* the aqueous reaction B(NH2)2(NHB(NH2)2) + H2O → B(NH2)3 + B(OH)(NH2)2, undissociated molecules at 1 mol/L in pure water, no explicit solvent: ωB97M-V/SMD//B3LYP-D4 (remark: checked against only a few measurements) change in Gibbs energy on reaction at 25 °C -46.8 kJ/mol, reaction energy (electronic, no ZPE or thermal corrections) -21.9 kJ/mol
* amorphous In-Ga-Zn-O (In:Ga:Zn = 1:4:1), O atom (bonded to 2 Ga and 1 Zn; 3.22 Å from the defect) at interstitial H (charge +1; as a hydroxyl; nearest metals Zn at 2.4 Å, Ga at 2.5 Å, Ga at 2.5 Å, In at 2.7 Å and In at 2.8 Å): HSE06 on r²SCAN geometries (remark: such values missed their lab check; a learned potential made the glass) oxygen-17 quadrupolar coupling C_Q 5.76 MHz
* Al(CH3CH(CH2)CH3)2(iPr-amd) adsorbed on Al/Cu-terminated η2-CuAl(001) (axes b < c < a), iPr-amd: N,N'-diisopropylacetamidinate: detailed balance with unit sticking on optB88-vdW//rev-vdW-DF2 (remark: the same calculation in rev-vdW-DF2 missed its lab check on binding energies; some starts fell apart, so it may be short-lived) log10 k_des (s⁻¹) at 200 °C 4.6, log10 k_des (s⁻¹) at 300 °C 7.6, log10 k_des (s⁻¹) at 400 °C 9.7
* slab of Pca2_1 Hf₀.₅Zr₀.₅O₂(001) in contact on both sides with the Si face of short-circuited CoSi₂(001) electrodes, 8 cation planes thick, ordered alloy, fluorite-type CoSi2 strained to fit the film, abrupt single-domain model, polarization counted from cubic fluorite, with 1/2 O removed and 1/2 F added for each outermost cation at its top interface: PBEsol with a finer k-mesh on r²SCAN+rVV10 geometries (remark: not checked against measurements; the electrode is strained by up to 5.1%) areal energy difference ΔE/A (polarised up minus polarised down) -0.12 J/m^2